Simulation summary

tetragonal NbAl<sub>3</sub> in I4/mmm, vacancy-mediated migration of Y, Al-site substitutional–vacancy pair, vacancy also on the Al site / DFT (r2SCAN) (remark: not checked against measurements; activation energies built on it missed their lab check) / migration barrier within the (001) plane 1.84 eV / upper limit on the migration energy for diffusion in all three dimensions 2.50 eV / energy of the highest solute–vacancy exchange transition state above the lowest-energy solute–vacancy pair 1.84 eV